Q: What does MACE-MPA-0 (machine-learned potential) give for Nb$_5$Mn (#123)?
A: The volume is 17.0 Å³/atom.

Q: What does r²SCAN give for CsScO$_2$ (#166)?
A: The volume is 16.3 Å³/atom.

Q: What does PET-MAD-S 1.6 (machine-learned potential) give for ordered Zn$_{0.25}$Hg$_{0.75}$Te (#215)?
A: The volume is 33.6 Å³/atom.

Q: What does PBE0-1/3 give for Al$_4$P$_2$AsSb (#25) (at 1 GPa)?
A: The calculated band gap is 2.19 eV.

Q: What does WC give for PdGa$_5$ (#189) (remark: doubtful)?
A: The density of states within about 0.2 eV of the Fermi level is 0.342 states/eV per atom.

Q: What does r2SCAN+SOC give for InGa$_3$P$_2$Sb$_2$ (#156) (under biaxial strain of +1.5% in the (0001) plane)?
A: The density of states within about 0.2 eV of the Fermi level is 0.026 states/eV per atom, the energy relative to the unstrained cell is 5.042 meV/atom and the mean in-plane stress, positive in tension is 2.028 GPa.

Task: estimate the PET-OMat-S (machine-learned potential) result for SrLa (#187) (remark: without LO-TO splitting).
Answer: top optical phonon 98 cm-1

Task: estimate the HSE06+D3 result for 1T-tin diselenide (+1.12% [11$\bar{2}$0]/[0001] shear strain).
Answer: calculated smallest direct gap 1.952 eV, energy relative to the unstrained cell 0.062 meV/atom and shear stress 0.065 GPa
When unstrained SnSe2 (CdI2 type, P-3m1) is measured, the smallest direct gap is 1.62 eV (single crystal, 300 K, forbidden direct transitions, optical absorption edge).